SnGe₄Se₅ (Pnma, orthorhombic) | r2SCAN+rVV10 | heat of formation: -0.26 eV per atom
AgCd₂AlS₄ (I4̄2m, tetragonal) | r²SCAN | interband spacing to the next-higher band at the electron band edge: 1.72 eV | minimum splitting between the top two valence bands near the VBM: 0.20 eV | smallest principal effective mass of holes: 1.69 m0 | maximum eigenvalue of the hole effective-mass tensor: 4.93 m0 | splitting between the spin-up and spin-down valence band maxima: 0.00 eV | splitting between the top two valence bands at the VBM: 0.90 eV
Ta10Ga5GeC2 (Pmma), (021) surface | r²SCAN | surface energy: 2.45 J m-2
Mg₄PdPt (I422, tetragonal) | r²SCAN | shear modulus: 35 GPa | Young's modulus: 90 GPa